Calculated properties

When MoTi₄Zr₂N₇ (space group C2/m, no. 12) is calculated with r2SCAN (remark: doubtful: it includes the strain energy of another functional's geometry), the formation energy is -1.70 eV per atom.
When Cu substituting for Fe in Ta2CrFe (space group Fm-3m) (1 in 8) is calculated with PBEsol, the substitution energy is 1.10 eV.
When Se substituting for Si (site 1 of 2) in keatite (SiO2) (space group P43212) (1 in 12) is calculated with PBEsol, the substitution energy is 7.67 eV.
When CuScSrTe₃(010) surface (space group P2₁/m, no. 11) (4.2-Å-thick slab) is calculated with r2SCAN+rVV10, the surface energy is 0.51 J/m².
When GaPdRu₂Sc₄ (space group R3̄m, no. 166) is calculated with PBEsol, the lowest optical phonon at the zone centre (negative if imaginary) is 92.85 cm⁻¹.
When FeMn₂B₂(101) surface (space group P4/mbm, no. 127) (9.0-Å-thick slab) is calculated with PBEsol, the work function is 4.33 eV.
We ran GAM on In₃RhY₃Ge₂ (space group P6̄2m, no. 189) and found that its calculated band gap is 0.00 eV.
We ran LDA on P substituting for Se in MgCdZn2Se4 (space group I-42m) (1 in 16) (remark: doubtful: it includes the strain energy of another functional's geometry) and found that its substitution energy is 2.09 eV.
We ran r2SCAN+D3(BJ) on the point defect Ti(Bi) (site 2 of 2) in Bi₄CuTe₇ (space group P3̄m1, no. 164) (1 out of 12) and found that its substitution energy is -1.14 eV.
We ran r2SCAN on the point defect Baᵢ⁰ in Ta₃Ba₂NaO₉ (space group P3̄m1, no. 164) (30-atom host supercell) and found that its largest shift of a host atom is 0.749 Å.
When the point defect Mg(Zn) in Zn₂CuP₂O₈ (space group P1̄, no. 2) (1 out of 4) is calculated with r2SCAN, the net spin moment of the cell is 2 μB and the largest spin moment on one atom is 0.704 μB.
We ran LDA on In₄NiPt₂(101̄1) surface (space group R3̄m, no. 166) (10.9-Å-thick slab) and found that its density of states within about 0.2 eV of the Fermi level is 0.518 states/eV per atom.
When AgNbZr₂ (space group P4/mmm, no. 123) is calculated with r2SCAN, the lattice constant a is 3.428 Å, the lattice constant c is 6.906 Å, the density is 7.841 g/cm³, the mean distance to the nearest neighbour is 2.953 Å and the shortest distance between two atoms is 2.930 Å.
When the point defect V(Pt)⁰ (next to 4 Ni and 8 Pt) in AuNiPt₄ (space group P4/mmm, no. 123) (24-atom host supercell) is calculated with r2SCAN, the density of states within about 0.4 eV of the Fermi level is 0.929 states/eV per atom, the spin polarisation near the Fermi level is -11.77 %, the net spin moment of the cell is 6.234 μB and the largest spin moment on one atom is 1.052 μB.
When the point defect N(O) (3-fold site) in Bi₂RuNaO₆ (space group R3, no. 146) (1 out of 18) is calculated with BLYP (remark: doubtful: it includes the strain energy of another functional's geometry), the substitution energy is 3.12 eV.
When IrSnTe4 (space group C2/m) is calculated with PET-MAD-S 1.6 (machine-learned potential) (remark: without LO-TO splitting), the highest zone-center phonon frequency is 154 cm⁻¹.
We ran PBEsol on the point defect Cu(Au) in In₄AuPd₅ (space group P4/mmm, no. 123) (1 out of 4) and found that its substitution energy is 0.18 eV.
We ran PET-MAD-S 1.6 (machine-learned potential) on AgW₇ (space group Cmmm, no. 65) and found that its formation energy is 0.16 eV per atom.
We ran LDA on MoSi₃C₄ (space group Pmm2, no. 25) and found that its density of states within about 0.4 eV of the Fermi level is 0.305 states/eV per atom, its shear modulus (Hill average) is 120.4 GPa, its Young's modulus (Hill average) is 307.0 GPa and its Poisson's ratio (Hill average) is 0.275.
When Sb substituting for Si (4-fold site) in Sr2Pd4ZnSi3 (space group P-4m2) (1 in 12) is calculated with PBEsol, the substitution energy is -0.24 eV.
When Cs4KCuO2Te (space group P4/mmm) is calculated with r2SCAN, the volume is 36.2 Å³ per atom.
When Hf₆CN (space group P312, no. 149) is calculated with LDA (remark: doubtful: it includes the strain energy of another functional's geometry), the formation energy is -0.78 eV per atom.
When the point defect Ta(Pu) in plutonium monoselenide (PuSe) (space group Fm3̄m, no. 225) (1 out of 16) is calculated with vdW-DF2 (remark: doubtful: it includes the strain energy of another functional's geometry), the substitution energy is 4.03 eV.
We ran PBEsol on the point defect Ti(Si)⁰ in Ti₂TaC₂Si (space group P3̄m1, no. 164) (48-atom host supercell) and found that its density of states within about 0.4 eV of the Fermi level is 0.341 states/eV per atom.